Calculated properties

cubic Ni8RuS8 (Fm-3m) by r²SCAN → Curie transition temperature 40 K, mean-field critical temperature 49 K, Curie–Weiss temperature 49 K, magnon stiffness 506 meV Å², micromagnetic exchange stiffness 1.8 pJ/m